AM05 predicts that a neutral oxygen monovacancy (site 1 of 7) in triclinic Cu3K2Ge5O14 (space group P-1, no. 2) (supercell of 48 atoms) has a total spin moment ms of the cell of 3.999 μB and a largest local magnetic moment (spin contribution) of 0.560 μB.

DFT (PBEsol) predicts that tetragonal Al4ScY3 (space group P4/mmm, no. 123) has an elastic stiffness coefficient c33 of 92.45 GPa, an elastic stiffness coefficient c44 of 74.07 GPa and a ν (Hill average) of 0.257.

DFT (PBEsol) gives lead substituting for indium in tetragonal In2ZnZr3 (space group P4/mmm, no. 123) (on 1 of 18 sublattice sites) an energy of substitution of 0.45 eV.

HSE06 hybrid DFT gives triclinic Pt5Se3S (space group P1, no. 1) a calculated band-gap energy of 0.00 eV.